{"compound": "BeZnSi₂Sb₃P", "space_group": "P1", "method": "PET-OMat-S (machine-learned potential)", "VRH shear modulus G [GPa]": 38.13, "E_VRH [GPa]": 94.57, "highest Γ-point phonon frequency of the simulation cell [cm-1]": 522.7, "BeZnSi₂P₄–BeZnSi₂Sb₄ mixing energy (I-4 endmembers as reference) [meV per atom]": 27.15, "Poisson's ratio from the Hill-averaged bulk and shear moduli": 0.240, "polycrystalline longitudinal elastic wave velocity vl [km s⁻¹]": 4.963}
{"compound": "NaAg₂TlCl₆", "space_group": "R3", "method": "WC", "VRH shear modulus G [GPa]": 6.50, "E_VRH [GPa]": 18.24, "elastic stiffness coefficient c11 [GPa]": 45.35, "elastic stiffness coefficient c12 [GPa]": 33.46, "elastic stiffness coefficient c13 [GPa]": 25.33}
{"compound": "Zn₅Se₃STe", "space_group": "Cm", "method": "Stillinger-Weber (force field)", "VRH shear modulus G [GPa]": 32.13, "E_VRH [GPa]": 84.39, "highest Γ-point phonon frequency of the simulation cell [cm-1]": 427.5, "Zn₅Se₄Te–Zn₅S₄Te mixing energy (Imm2 endmembers as reference) [meV per atom]": 2.636, "Poisson's ratio from the Hill-averaged bulk and shear moduli": 0.313, "polycrystalline longitudinal elastic wave velocity vl [km s⁻¹]": 4.796}
{"compound": "BaIn₂", "space_group": "P6₃/mmc", "method": "MACE-MPA-0 (machine-learned potential)", "VRH shear modulus G [GPa]": 26.06, "E_VRH [GPa]": 60.49, "elastic stiffness coefficient c11 [GPa]": 64.34, "elastic stiffness coefficient c12 [GPa]": 22.06, "elastic stiffness coefficient c13 [GPa]": 13.89, "elastic stiffness coefficient c33 [GPa]": 45.26}
{"compound": "AuRhCu₂", "space_group": "P4/mmm", "method": "PET-OMAD-S (machine-learned potential)", "remark": "doubtful: it relaxed to a cell whose proportions differ from the given one's by over 8%", "VRH shear modulus G [GPa]": 48.25, "E_VRH [GPa]": 132.9, "elastic stiffness coefficient c11 [GPa]": 245.1, "elastic stiffness coefficient c12 [GPa]": 135.4, "elastic stiffness coefficient c13 [GPa]": 171.9, "elastic stiffness coefficient c33 [GPa]": 187.4}
{"compound": "MgLu₂Al₇", "space_group": "P-4m2", "method": "PET-OMat-S (machine-learned potential)", "VRH shear modulus G [GPa]": 18.07, "E_VRH [GPa]": 49.54, "elastic stiffness coefficient c11 [GPa]": 76.68, "elastic stiffness coefficient c12 [GPa]": 65.83, "elastic stiffness coefficient c13 [GPa]": 45.26, "elastic stiffness coefficient c33 [GPa]": 111.9}
{"compound": "BiSb₃Se₆", "space_group": "Pm", "method": "rVV10", "VRH shear modulus G [GPa]": 21.99, "E_VRH [GPa]": 55.14, "highest Γ-point phonon frequency of the simulation cell [cm-1]": 187.3, "Bi₂Se₃–Sb₂Se₃ mixing energy (R-3m endmembers as reference) [meV per atom]": 0.416, "Poisson's ratio from the Hill-averaged bulk and shear moduli": 0.254}
{"compound": "YSn₂N₃", "space_group": "P-3m1", "method": "DFT (PBEsol)", "VRH shear modulus G [GPa]": 53.56, "E_VRH [GPa]": 143.6, "elastic stiffness coefficient c11 [GPa]": 235.8, "elastic stiffness coefficient c12 [GPa]": 107.1, "elastic stiffness coefficient c13 [GPa]": 102.4, "elastic stiffness coefficient c33 [GPa]": 259.0}
{"compound": "MgTe", "space_group": "Pmmn", "method": "DFT (PBEsol)", "VRH shear modulus G [GPa]": 7.80, "E_VRH [GPa]": 20.93, "Poisson's ratio from the Hill-averaged bulk and shear moduli": 0.341, "polycrystalline longitudinal elastic wave velocity vl [km s⁻¹]": 3.032, "transverse wave speed cT in a polycrystalline solid [km s⁻¹]": 1.489}
{"compound": "AuInTe2", "space_group": "I-42d", "method": "DFT (PBEsol)", "VRH shear modulus G [GPa]": 15.88, "E_VRH [GPa]": 43.11, "elastic stiffness coefficient c11 [GPa]": 63.02, "elastic stiffness coefficient c12 [GPa]": 44.01, "elastic stiffness coefficient c13 [GPa]": 44.18, "elastic stiffness coefficient c33 [GPa]": 62.48}
{"compound": "Cs₃RbAu₂As₂", "space_group": "Pm", "method": "MACE-MPA-0 (machine-learned potential)", "remark": "doubtful: it relaxed to a cell whose proportions differ from the given one's by over 8%", "VRH shear modulus G [GPa]": 4.49, "E_VRH [GPa]": 12.24, "Poisson's ratio from the Hill-averaged bulk and shear moduli": 0.364, "polycrystalline longitudinal elastic wave velocity vl [km s⁻¹]": 1.934, "transverse wave speed cT in a polycrystalline solid [km s⁻¹]": 0.895, "Debye temperature from elastic constants [K]": 89.22}
{"compound": "CaTlO₆Br", "space_group": "P312", "method": "DFT (LDA)", "VRH shear modulus G [GPa]": 38.39, "E_VRH [GPa]": 101.7, "elastic stiffness coefficient c11 [GPa]": 195.9, "elastic stiffness coefficient c12 [GPa]": 121.4, "elastic stiffness coefficient c13 [GPa]": 51.53}
{"compound": "Ge₄SnSSe₄", "space_group": "R3m", "method": "PET-MAD-S 1.6 (machine-learned potential)", "remark": "doubtful: it relaxed to a cell whose proportions differ from the given one's by over 8%", "VRH shear modulus G [GPa]": 19.28, "E_VRH [GPa]": 47.31, "elastic stiffness coefficient c11 [GPa]": 77.47, "elastic stiffness coefficient c12 [GPa]": 20.50, "elastic stiffness coefficient c13 [GPa]": 24.13, "elastic stiffness coefficient c33 [GPa]": 22.79}
{"compound": "Al3As2Sb", "space_group": "Cmc21", "method": "PET-OMAD-S (machine-learned potential)", "VRH shear modulus G [GPa]": 31.21, "E_VRH [GPa]": 79.97, "Poisson's ratio from the Hill-averaged bulk and shear moduli": 0.281, "theoretical Vickers hardness (Hv, empirical model) [GPa]": 4.713, "polycrystalline longitudinal elastic wave velocity vl [km s⁻¹]": 5.108, "transverse wave speed cT in a polycrystalline solid [km s⁻¹]": 2.818}
{"compound": "CsNa₂LaBr₆", "space_group": "R3", "method": "DFT (PBEsol)", "VRH shear modulus G [GPa]": 4.56, "E_VRH [GPa]": 12.25, "elastic stiffness coefficient c11 [GPa]": 19.08, "elastic stiffness coefficient c12 [GPa]": 11.31, "elastic stiffness coefficient c13 [GPa]": 9.22}
{"compound": "Co4PdPt3", "space_group": "I4/mmm", "method": "EAM (force field)", "VRH shear modulus G [GPa]": 66.47, "E_VRH [GPa]": 181.9, "highest Γ-point phonon frequency of the simulation cell [cm-1]": 266.0, "Poisson's ratio from the Hill-averaged bulk and shear moduli": 0.368, "polycrystalline longitudinal elastic wave velocity vl [km s⁻¹]": 4.622, "transverse wave speed cT in a polycrystalline solid [km s⁻¹]": 2.111}